Computed values

According to LDA, pyrite-type GeN2(110) (slab thickness = 8.3 Å) (remark: doubtful: it includes the strain energy of another functional's geometry) has a surface energy per unit area of 2.77 J/m².
According to r²SCAN, a neutral platinum-site vacancy (7-fold site) in PdPt8Ca2Sr (C2/m) (supercell of 36 atoms) has a mean outward displacement of first-shell atoms from the defect site of -0.033 Å and a max. displacement of host atoms of 0.135 Å.
At the r²SCAN level, a neutral strontium-site vacancy in BiSn3Mg4Sr2 (P-4m2) (supercell of 30 atoms) shows a mean outward displacement of first-shell atoms from the defect site of -0.029 Å and a max. displacement of host atoms of 0.256 Å.
According to GGA-PBEsol, Ru8PbB9 (R3m) (close pair) has a D(E) averaged from about 0.4 eV below to about 0.4 eV above E_F of 0.318 states/eV per atom.
According to GGA-PBEsol, Cd substituting for Al in La4AlSn3 (Pmm2) (1 in 4) has a D(E) averaged from about 0.4 eV below to about 0.4 eV above E_F of 0.911 states/eV per atom.
According to PET-OMat-S (machine-learned potential), the (100) surface of Ca4Pd2N (I4/mmm) (11.7 Å film) has a surface energy per unit area of 0.53 J/m².
According to HSE, CaBa3Sr2N2Sb2 (Fmmm) has a calculated E_g of 0.46 eV.
According to r²SCAN, a neutral silicon-site vacancy in GaPtSi (P4/nmm) (supercell of 24 atoms) has a mean outward displacement of first-shell atoms from the defect site of 0.077 Å and a max. displacement of host atoms of 0.112 Å.